First-principles data

crystal  space group  system  theory  remark  result
monoclinic ZrO2  P21/c  W on Zr's site, net spin 1 μB at charge +1 and 2 μB at charge 0  r²SCAN  the host also self-traps holes; from an extrapolated curve; such barriers missed their lab check, and real ones can be far lower  hole capture barrier E_b (classical, CCD, initial charge state q = 0) 1.43 eV
hafnon (HfSiO4)  -  Hf vacancy, net spin 1 μB at charge -3 and 0 μB at charge -4  DD-r2SCAN  one charge is never the lowest (negative U); the carrier changes its orbital on the way; from an extrapolated curve; such barriers missed their lab check, and real ones can be far lower  hole capture barrier E_b (classical, CCD, initial charge state q = -4) 0.31 eV
monoclinic HfO2  #14  Mo interstitial defect, net spin 1 μB at charge -1 and 0 μB at charge -2  r²SCAN  the carrier changes its orbital on the way; such barriers missed their lab check, and real ones can be far lower  ΔE_b for electron capture, q = -1 (classical, from potential energy curves along the configuration coordinate) 0.20 eV; Marcus electron-capture barrier, q = -1 0.14 eV
α-Al2O3  R-3c  Ga on Al's site, net spin 0 μB at charge 0 and 1 μB at charge -1  DD-r2SCAN  one charge is never the lowest (negative U); from an extrapolated curve; such barriers missed their lab check, and real ones can be far lower  ΔE_b for electron capture, q = 0 (classical, from potential energy curves along the configuration coordinate) 0.13 eV; Marcus electron-capture barrier, q = 0 0.13 eV
β-Si3N4  -  Os atom occupying a Si lattice site, net spin 2 μB at charge -4 and 1 μB at charge -5, in a metastable form at charge -4  DD-r2SCAN  one charge is never the lowest (negative U); an unsure charge correction; from an extrapolated curve; such barriers missed their lab check, and real ones can be far lower  ΔE_b for electron capture, q = -4 (classical, from potential energy curves along the configuration coordinate) 0.62 eV
beta-Ga2O3  C2/m  vacancy of O next to interstitial H, on the O site with 3 Ga neighbours at a mean 1.91 Å, net spin 1 μB at charge +2 and 0 μB at charge +1, in a metastable form at charge +1  HISS  one charge is never the lowest (negative U); the pair isn't bound at some charges; such barriers missed their lab check, and real ones can be far lower  ΔE_b for electron capture, q = +2 (classical, from potential energy curves along the configuration coordinate) 0.28 eV; Marcus electron-capture barrier, q = +2 0.18 eV
3C-SiC  #216  Si vacancy, net spin 1 μB at charge +1 and 0 μB at charge 0  HISS  the same atoms are lower as another defect; may be a broken-symmetry spin state; the spin is unsure; such barriers missed their lab check, and real ones can be far lower  hole capture barrier E_b (classical, CCD, initial charge state q = 0) 0.05 eV
diamond cubic Si  #227  complex of a N substitutional and a single vacancy, net spin 1 μB at charge 0 and 0 μB at charge -1  r²SCAN  the spin is unsure; such barriers missed their lab check, and real ones can be far lower  ΔE_b for electron capture, q = 0 (classical, from potential energy curves along the configuration coordinate) 0.00 eV; Marcus electron-capture barrier, q = 0 0.00 eV
alpha-quartz SiO2  #154  Zn atom occupying a Si lattice site, net spin 2 μB at charge +2 and 1 μB at charge +1  HSE  it has rearranged away from the named sites; the same atoms are lower as another defect; the spin is unsure; the carrier changes its orbital on the way; a real capture probably passes through an excited state; from an extrapolated curve; such barriers missed their lab check, and real ones can be far lower  hole capture barrier E_b (classical, CCD, initial charge state q = +1) 0.28 eV; Marcus barrier for valence-band hole capture by the +1 charge state 0.28 eV
zincite (ZnO)  -  Zn vacancy, net spin 3 μB at charge +1 and 2 μB at charge 0  HSE  such barriers missed their lab check, and real ones can be far lower  hole capture barrier E_b (classical, CCD, initial charge state q = 0) 0.03 eV; Marcus barrier for valence-band hole capture by the 0 charge state 0.03 eV
wurtzite GaN  P63mc  Ga on N's site, net spin 3 μB at charge +1 and 2 μB at charge 0  DD-r2SCAN  from an extrapolated curve; such barriers missed their lab check, and real ones can be far lower  ΔE_b for electron capture, q = +1 (classical, from potential energy curves along the configuration coordinate) 0.21 eV
CuAu-I ordered InGaAs2  -  Tc atom occupying a Ga lattice site, net spin 1 μB at charge +1 and 0 μB at charge 0  DD-r2SCAN  such barriers missed their lab check, and real ones can be far lower  ΔE_b for electron capture, q = +1 (classical, from potential energy curves along the configuration coordinate) 0.20 eV; Marcus electron-capture barrier, q = +1 0.22 eV; hole capture barrier E_b (classical, CCD, initial charge state q = 0) 0.28 eV; Marcus barrier for valence-band hole capture by the 0 charge state 0.25 eV
diamond-cubic Ge  -  Ge self-interstitial, net spin 0 μB at charge +2 and 1 μB at charge +1  HSE  one charge is never the lowest (negative U); one vibration describes it poorly; from an extrapolated curve; such barriers missed their lab check, and real ones can be far lower  ΔE_b for electron capture, q = +2 (classical, from potential energy curves along the configuration coordinate) 0.18 eV
HfZrO4  Pc  Cu on Hf's site, net spin 3 μB at charge 0 and 2 μB at charge -1  r²SCAN  the same atoms are lower as another defect; the spin is unsure; the host also self-traps holes; from an extrapolated curve; such barriers missed their lab check, and real ones can be far lower  hole capture barrier E_b (classical, CCD, initial charge state q = -1) 0.08 eV; Marcus barrier for valence-band hole capture by the -1 charge state 0.09 eV
InGaZnO4  P2/m  Co on Ga's site, with its cations ordered, net spin 4 μB at charge 0 and 3 μB at charge -1  HSE  such barriers missed their lab check, and real ones can be far lower  ΔE_b for electron capture, q = 0 (classical, from potential energy curves along the configuration coordinate) 0.00 eV; Marcus electron-capture barrier, q = 0 0.00 eV; hole capture barrier E_b (classical, CCD, initial charge state q = -1) 0.30 eV; Marcus barrier for valence-band hole capture by the -1 charge state 0.27 eV
zincblende SiGe  #216  Mn interstitial defect, an ordered alloy, net spin 4 μB at charge +1 and 3 μB at charge 0  DD-r2SCAN  the spin is unsure; from an extrapolated curve; such barriers missed their lab check, and real ones can be far lower  ΔE_b for electron capture, q = +1 (classical, from potential energy curves along the configuration coordinate) 0.11 eV; hole capture barrier E_b (classical, CCD, initial charge state q = 0) 2.25 eV